trigonal ordered GaSe₀.₇₅S₀.₂₅ (P3m1, No. 156) (+1.2% shear deformation between [112̄0] and [0001]) was studied in HSE06@PBE, where its calculated lowest direct bandgap equals 1.747 eV.